Formula	Symmetry	System	Method	Remark	Result
TlCs4Br5	I4	+1% biaxial strain in the (001) plane	MACE-MPA-0 (machine-learned potential)	-	elastic strain energy 0.708 meV/atom; direction-averaged in-plane stress σ_ip (positive for tension) 0.229 GPa
Y3MgN	Pm-3m	+1.5% biaxial strain in the (001) plane	HSE	-	elastic strain energy 2.583 meV/atom; direction-averaged in-plane stress σ_ip (positive for tension) 1.567 GPa
NaBC	P6_3/mmc	+1.5% biaxial strain in the (0001) plane	DFT-LDA	-	elastic strain energy 7.447 meV/atom; direction-averaged in-plane stress σ_ip (positive for tension) 8.453 GPa
ZnMg3O4	P3m1	-0.75% biaxial strain in the (0001) plane	GGA-PBEsol	-	elastic strain energy 1.110 meV/atom; direction-averaged in-plane stress σ_ip (positive for tension) -1.815 GPa
Zn2Cd4SeS3Te2	C2	-4.5% biaxial strain in the (001) plane	Stillinger-Weber (force field)	-	elastic strain energy 30.97 meV/atom; direction-averaged in-plane stress σ_ip (positive for tension) -4.500 GPa
SnGeSeTe	R3m	+1.5% biaxial strain in the (0001) plane	r²SCAN	-	elastic strain energy 3.028 meV/atom; direction-averaged in-plane stress σ_ip (positive for tension) 1.137 GPa
Al2PSb	R3m	-1.5% biaxial strain in the (10-10) plane	r²SCAN	-	elastic strain energy 5.098 meV/atom; direction-averaged in-plane stress σ_ip (positive for tension) -2.227 GPa
monoclinic TaBiBa2O6	-	+3% biaxial strain in the (100) plane	r²SCAN	-	elastic strain energy 23.51 meV/atom; direction-averaged in-plane stress σ_ip (positive for tension) 7.531 GPa
InCu2Mg3	P4/mmm	-1.5% biaxial strain in the (001) plane	HSE	doubtful: this method may have relaxed the cell to another structure than the given one	elastic strain energy 2.373 meV/atom; direction-averaged in-plane stress σ_ip (positive for tension) -1.093 GPa
cubic double perovskite strontium aluminum tantalate	-	+3% biaxial strain in the (110) plane, other dimensions held	optB88-vdW	-	elastic strain energy 26.88 meV/atom; direction-averaged in-plane stress σ_ip (positive for tension) 11.15 GPa
rhombohedral aluminium carbide	-	+2.4% uniaxial strain along [11-20], other dimensions held	r²SCAN	-	elastic strain energy 6.771 meV/atom; uniaxial stress (+ tensile, − compressive) 7.803 GPa
AlInN2	R-3m	+1.6% biaxial strain in the (11-20) plane	r²SCAN	-	elastic strain energy 7.656 meV/atom; direction-averaged in-plane stress σ_ip (positive for tension) 7.423 GPa
tetragonal SiS2	I-42d	+1.6% biaxial strain in the (100) plane, other dimensions held	SG4	-	elastic strain energy 2.184 meV/atom; direction-averaged in-plane stress σ_ip (positive for tension) 1.083 GPa
Ba4PoTe3	Pm-3m	+2.4% biaxial strain in the (001) plane	PET-MAD-S 1.6 (machine-learned potential)	-	elastic strain energy 11.36 meV/atom; direction-averaged in-plane stress σ_ip (positive for tension) 1.605 GPa
Cd2SSe	I4_1/amd	+1.5% biaxial strain in the (001) plane	CHGNet 0.3.0 (machine-learned potential)	-	elastic strain energy 2.215 meV/atom; direction-averaged in-plane stress σ_ip (positive for tension) 0.844 GPa
perovskite lanthanum lutetium oxide	-	-2% uniaxial strain along [100]	r²SCAN	-	elastic strain energy 3.625 meV/atom; uniaxial stress (+ tensile, − compressive) -3.931 GPa